DFT results

Crystal & Space group & System & Theory & Remark & Result & measured \\
\hline
I4/m Ti5Te4(110) on I4/mmm Ba2ZrO4(110) & - & - & r²SCAN+rVV10 & this method failed a lab check: work of separation & work of separation 0.976 J m⁻² & - \\
B2 TiTc(110) on zinc-blende AlSb(110) & - & - & r²SCAN+rVV10 & this method failed a lab check: work of separation & work of separation 2.66 J m⁻² & - \\
cubic LaH$_2$(110) on X$_1$-La$_2$SiO$_5$(010) & - & - & r²SCAN+rVV10 & - & minimum distance across the interface d$_{min}$ 2.31 Å; interfacial dipole shift -0.318 eV & - \\
fcc Au(100) contact to cubic KHgF$_3$(100) & - & - & r²SCAN+rVV10 with HSE06 band edges & this method failed a lab check: a barrier's change between two metals on one substrate & φ$_{Bn}$ 0.934 eV; φ$_{Bp}$ 1.23 eV & - \\
defect chalcopyrite ZnAl$_2$Se$_4$(100)/tetragonal BaMoO$_4$(001) interface & - & - & r²SCAN+rVV10 with HSE06 band edges & - & valence-band edge of ZnAl$_2$Se$_4$ above that of BaMoO$_4$ 0.323 eV; conduction-band edge of ZnAl$_2$Se$_4$ above that of BaMoO$_4$ -1.97 eV & - \\
tetragonal WSi$_2$(001) on hexagonal GaS(0001) & - & - & r²SCAN+rVV10 & - & minimum distance across the interface d$_{min}$ 3.02 Å; interfacial dipole shift 0.154 eV & - \\
Pnma NaMgF3(010) on Pbcn Rh2O3(100), fit 2 & - & - & r²SCAN+rVV10 & - & work of separation 1.88 J m⁻²; minimum distance across the interface d$_{min}$ 2.07 Å; interfacial dipole shift -0.0668 eV & - \\
manganese nickel antimonide MnNi$_{12}$Sb$_3$ & No. 123 & - & r2SCAN & - & shear modulus 79 GPa; Young modulus 208 GPa & - \\
1:2 ordered perovskite Ba$_3$MgNb$_2$O$_9$(01$\bar{1}$1) on cubic NaCl(100) & - & - & r²SCAN+rVV10 & - & work of separation 1.05 J m⁻²; minimum distance across the interface d$_{min}$ 2.51 Å; interfacial dipole shift -0.437 eV & - \\
hexagonal MgB$_2$(0001) contact to rhombohedral InSe(0001) & - & - & r²SCAN+rVV10 with HSE06 band edges & this method failed a lab check: a barrier's change between two metals on one substrate & φ$_{Bn}$ 0.845 eV; φ$_{Bp}$ 0.278 eV & - \\
WC-type NbN & - & - & r²SCAN+rVV10 & - & r2SCAN+rVV10 work of adhesion W$_{ad}$ with α-Al₂O₃(0001) 1.42 J m⁻²; r2SCAN+rVV10 ratio of work of adhesion on sapphire(0001) to work of cohesion 0.22 & - \\
P63/mmc MoTe2(0001) on Fm-3m SrO(100) & - & - & r²SCAN+rVV10 with HSE06 band edges & - & valence-band edge of MoTe$_2$ above that of SrO 0.199 eV; conduction-band edge of MoTe$_2$ above that of SrO -3.37 eV & - \\
monolayer PtSe2 on ZrSiS & - & - & r²SCAN+rVV10 & - & unrelaxed separation energy per unit area 0.311 J m⁻²; interfacial spacing 3.14 Å; WF of the contact 4.88 eV; vacuum level (VL) shift due to the added sheet 0.0974 eV & - \\
GaAs/AlAs interface, pseudomorphic on GaAs(110) & - & - & HSE06 + SOC & - & conduction-band edge of AlAs above that of GaAs 0.0818 eV; valence-band edge of GaAs above that of AlAs 0.583 eV; calculated band gap of GaAs 1.30 eV; calculated band gap of AlAs 1.97 eV & the interface of GaAs with AlAs: conduction band offset = 0.29 eV (AlAs's edge is the higher, 300 K), valence band offset = 0.45 eV (GaAs's edge is the higher) \\
fcc Ag(100) contact to PbFCl-type NdSF(001) & - & - & r²SCAN+rVV10 with HSE06 band edges & this method failed a lab check: a barrier's change between two metals on one substrate; 4f levels left out & φ$_{Bn}$ -0.0333 eV; φ$_{Bp}$ 2.09 eV & - \\
europium ruthenium silicide EuRuSi$_2$ & No. 11 & (10$\bar{1}$) facet & r2SCAN & - & WF 2.76 eV & - \\